1. tetragonal Ag6AuGa [No. 123]: r²SCAN total DOS at the Fermi energy calculated with SOC 0.25 per eV per atom
2. monoclinic BaCu6Te6Se [No. 3]: r²SCAN total DOS at the Fermi energy calculated with SOC 0.03 per eV per atom